First-principles data

[DFT-r2SCAN] zinc chromium tin selenide ZnCrSnSe₄ (Imma): magnitude of the Cr quadrupole coupling constant = 1.61 MHz, maximum chromium nuclear quadrupole resonance (NQR) frequency = 0.852 MHz, electric field gradient (EFG) Vzz at tin nuclei = -1.74 ×10²¹ V/m², electric field gradient asymmetry η at the tin nucleus = 0.10
[DFT-r2SCAN] SrPd₂Zn₃ intermetallic (P6/mmm): magnitude of the Pd quadrupole coupling constant = 19.0 MHz, maximum palladium nuclear quadrupole resonance (NQR) frequency = 5.70 MHz, electric field gradient (EFG) Vzz at zinc nuclei = 7.15 ×10²¹ V/m², electric field gradient asymmetry η at the zinc nucleus = 0.51, magnitude of the Zn quadrupole coupling constant = 21.1 MHz, maximum zinc nuclear quadrupole resonance (NQR) frequency = 6.04 MHz
[DFT-r2SCAN] scandium cobalt germanide ScCoGe (P6̄2m): magnitude of the Co quadrupole coupling constant = 56.3 MHz, maximum cobalt nuclear quadrupole resonance (NQR) frequency = 11.3 MHz
[DFT-r2SCAN] bismuth scandium oxide BiSc₆O₁₂ (R3̄): magnitude of the Sc quadrupole coupling constant = 18.0 MHz, maximum scandium nuclear quadrupole resonance (NQR) frequency = 3.54 MHz